First-principles data

At the r2SCAN meta-GGA level, the AlAsGa3P3 (010) surface (space group Pmm2) (9.7 Å thick) shows an E_vac − E_VBM of 5.52 eV.
At the r2SCAN+SOC level, the CuIrTi4 (110) surface (space group P4/mmm) (4.2 Å thick) shows a density of states N(E) averaged over approximately EF ± 0.2 eV of 1.389 states/eV per atom.
According to DFT (PBEsol), the H6K2NiPd (11-20) surface (space group P-3m1) (11.2 Å thick) has a workfunction of 2.45 eV.
According to r2SCAN meta-GGA, the Hf3Mg3Zr (0001) surface (space group P6_3/m) (7.4 Å thick) has a workfunction of 4.01 eV.
At the HSE06 hybrid DFT level, the (11-20) surface of LaCo2 (space group P6/mmm) (3.9 Å film) (remark: doubtful: the cells may be in different spin or electronic states, so their differences needn't come from the stated change) shows a net magnetization of 1.00 Bohr magnetons per atom.
At the r2SCAN meta-GGA level, MgCu2O4 (space group I41/amd) shows a theoretical largest energy gap near the Fermi level of 0.780 eV and a theoretical HOMO-LUMO gap of 0.780 eV.
According to vdW-DF, the CPbZr2 (11-20) surface (space group P6_3/mmc) (8.4 Å thick) has a density of states N(E) averaged over approximately EF ± 0.2 eV of 0.515 states/eV per atom.
According to r2SCAN meta-GGA, the Ba2N3P (001) surface (space group P-1) (6.3 Å thick) has an E_surf of 0.73 J/m^2.
According to sX-LDA, a sheet of PbZnTe2 (space group R3m) (3 layers) (remark: doubtful) has a conduction band minimum below the vacuum level of 4.49 eV.
According to PET-MAD-S 1.6 (machine-learned potential), the (010) surface of TiAl2 (space group Pmmn) (5.6 Å film) has an E_surf of 1.61 J/m^2.
At the HSEsol level, the CuSn2Sr (001) surface (space group Cmcm) (6.8 Å thick) shows a theoretical Eg of 0.00 eV.
At the B3PW91 level, Na2O (sodium monoxide) (space group P-3m1) shows a theoretical Eg of 2.03 eV.